Simulation summary

Within LAK ΔSCF on r²SCAN geometries, a Ga atom (with a share of the trapped electrons; neighbours O at 1.92, 1.95, 2.00 and 2.01 Å; nearest metal Ga at 2.53 Å; 1.65 Å from the defect) at an O vacancy (charge 0; the missing O was bonded to 3 Ga; nearest metals Ga at 1.5 Å, Ga at 1.6 Å, Ga at 2.3 Å, Ga at 3.4 Å and Ga at 3.4 Å) in amorphous Ga-Zn oxide (Ga:Zn = 5:1) (remark: not checked against measurements; a learned potential made the glass) is found to have a Ga 2p BE shift vs. mean Ga BE of the defect-free film of -0.57 eV.